DFT results

orthorhombic ZnNb3C (space group Cmcm) by r2SCAN meta-GGA => E_form -0.40 eV/atom
monoclinic AuIrBa4 (space group C2/c) by r2SCAN+rVV10 => ρ × λ (worst axis) 64.2 ×10⁻¹⁶ Ω m², charge-current spin polarization Pj -12 %
tetragonal Sr5OS4 (space group I4) by r2SCAN+rVV10 => electron DOS mass mde 1.1 mₑ, effective density of states at the conduction band edge at room temperature 2.8e+19 cm^-3, CB1–CB2 separation 0.49 eV, effective hole mass 1.0 mₑ, mdh* 2.0 mₑ, effective density of states for holes at room temperature 7.1e+19 cm^-3
orthorhombic Ta2Ge (space group Pnma) by r2SCAN meta-GGA => elastic constant C44 122 GPa, elastic constant C55 89.9 GPa, elastic constant C66 163 GPa
tetragonal ZnRh2Ru (space group P4/mmm) by r2SCAN meta-GGA => Ru 4d contribution to N(EF) in states per eV per Ru atom 0.99, Rh 4d contribution to N(EF) in states per eV per Rh atom 0.52, Zn 3d contribution to N(EF) in states per eV per Zn atom 0.013
tetragonal Os2YbP2 (space group I4/mmm) by r2SCAN meta-GGA => absorption cross section per unit volume of a small sphere in water from 400 to 700 nm 14 μm²/μm³, absorption cross section per unit volume of a small sphere in water from 700 to 1350 nm 7.3 μm²/μm³
monoclinic C2H10Cl2N2 (space group P2_1/c) by r2SCAN+rVV10 => energy offset between the first and second valence bands 0.07 eV
rhombohedral Os2Ra3O9 (space group R-3m) by r2SCAN meta-GGA => magnetic moment per atom 0.00 μ_B/atom
triclinic C18H28FeN14O2Se2 (space group P-1) by r2SCAN+rVV10 shifted to the HSE06 gap => principal index of refraction at λ = 589 nm with vibration direction 39° from c 1.70, real part of the refractive index at 589 nm with the electric field 52° off the a axis 1.75, refractive index at 589 nm for light polarized at 21° to b 1.95
cubic InNi4Sr (space group F-43m) by r2SCAN meta-GGA => shortest Ni–Ni bond length 2.48 Å, NN Ni–In separation 2.95 Å, NN Sr–Ni separation 2.96 Å
Mg6ZnBi (space group Amm2) by r2SCAN meta-GGA => CIE 1976 lightness 92, CIE a* -2, colour coordinate b* -1, chroma C* 2
orthorhombic PdSrO3 (space group C222_1) by r2SCAN + spin-orbit coupling => magnitude of the valence-band spin splitting 23 meV, valence-band spin-splitting coefficient α 0.12 eV Å, conduction-electron spin splitting 12 meV
triclinic Sn2PuCsBr8 (space group P-1) by r2SCAN+rVV10 => abs(m_spin) on Pu (SOC) 4.62 μ_B, net μ_spin (SOC) 4.85 μB per formula unit
cubic Au2MgLu (space group Fm-3m) by r2SCAN meta-GGA => NN Lu–Au separation 2.94 Å, NN Mg–Au separation 2.94 Å
rhombohedral CS14 (space group R-3m) by r2SCAN+rVV10 => E_form 0.07 eV/atom
tetragonal BiGaRh2Nb2 (space group I-42d) by r2SCAN meta-GGA => number of electrons in occupied 4d states per Nb atom 4.1, niobium 4d band centre (filled states only, valence band top at zero) -2.04 eV, number of electrons in occupied 4d states per Rh atom 8.2, rhodium 4d band centre (filled states only, valence band top at zero) -2.98 eV, number of electrons in occupied 4s states per Ga atom 1.2, gallium 4s band centre (filled states only, valence band top at zero) -6.33 eV